RuIr₅Ta₂C₄ (I4/mmm, No. 139) by r2SCAN -> ρ 17.35 g/cc, average nearest-neighbor distance ⟨dNN⟩ 2.383 Å, cell parameter a 3.842 Å, unit cell dimension c 19.09 Å, mean bond length between the C site and its 13 nearest neighbours 2.490 Å
Pb₄ZnSe₄Te (I4mm, No. 107) by r2SCAN -> ρ 7.586 g/cc, average nearest-neighbor distance ⟨dNN⟩ 2.762 Å, cell parameter a 4.408 Å, unit cell dimension c 30.14 Å, mean bond length between the Zn site and its 6 nearest neighbours 2.933 Å
Zr3Co3Zn2Hg (Amm2), Pm order with 50% unlike pairs by r2SCAN -> ρ 8.931 g/cc, average nearest-neighbor distance ⟨dNN⟩ 2.592 Å, cell parameter a 6.592 Å, lattice parameter b 12.33 Å, unit cell dimension c 7.152 Å
Pd₂LaIn (R-3m, No. 166) by r2SCAN -> ρ 8.664 g/cc, average nearest-neighbor distance ⟨dNN⟩ 2.832 Å, cell parameter a 4.673 Å, unit cell dimension c 14.18 Å, mean bond length between the In site and its 6 nearest neighbours 2.774 Å